Calculated properties

La3Ir7Pd2 (space group C2/m), point defect Ag_{Ir} (6-fold site), 1/21 substitution by r2SCAN meta-GGA => substitution energy 0.8 eV
Hf3Se (space group Cmcm), point defect Zr_{Hf} (15-fold site), 1/18 substitution by DFT (PBEsol) => substitution energy -0.2 eV
Y2HfIr3 (space group P4/mmm), Pt substituting for Ir (12-fold site), 1 in 27 by r2SCAN meta-GGA => substitution energy -0.7 eV
W2B (space group I4/mcm), Re substituting for W, 1 in 16 by optB88-vdW (remark: doubtful: it includes the strain energy of another functional's geometry) => substitution energy 0.1 eV
In3NP2 (space group I-4m2), point defect S_{P}, 1/10 substitution by MACE-MPA-0 (machine-learned potential) => substitution energy -0.6 eV
stannite Cu2HgSnSe4 (space group I-42m), point defect In_{Sn}, 1/5 substitution by DFT (PBEsol) => substitution energy -0.3 eV
LiNbO3-type MgTiO3 (space group R3c), Br substituting for O, 1 in 24 by TPSS (remark: doubtful: it includes the strain energy of another functional's geometry) => substitution energy 6.0 eV
Hf2NbSb (space group P4/mmm), point defect Ti_{Nb}, 1/8 substitution by OFR2 => substitution energy 0.1 eV
PtPd6Ag (space group Fm-3m), Cd substituting for Pd, 1 in 24 by r2SCAN meta-GGA => substitution energy -1.1 eV
Sr2Pd4Zn5 (space group Fmmm), point defect In_{Zn} (site 3 of 3), 1/15 substitution by r2SCAN+rVV10 => substitution energy 0.1 eV
Y5Si3 (space group P63/mcm), point defect Zr_{Y} (8-fold site), 1/20 substitution by r2SCAN-L (remark: doubtful: it includes the strain energy of another functional's geometry) => substitution energy 0.3 eV
V5BGe3 (space group P63/mcm), Cr substituting for V (8-fold site), 1 in 20 by HSE06 hybrid DFT => substitution energy 2.0 eV
NiCo2Se4 (space group I41/amd), Sb substituting for Se, 1 in 16 by PET-MAD-S 1.6 (machine-learned potential) => substitution energy 0.9 eV
MgY2Ag (space group Fm-3m), point defect Au_{Ag}, 1/8 substitution by HSE06 hybrid DFT => substitution energy -1.1 eV
HfZrCr4 (space group F-43m), V substituting for Cr, 1 in 16 by HSE06 hybrid DFT => substitution energy -1.1 eV
Hf6NiSi2 (space group P-62m), point defect Ge_{Si}, 1/6 substitution by HSE06 hybrid DFT => substitution energy 0.0 eV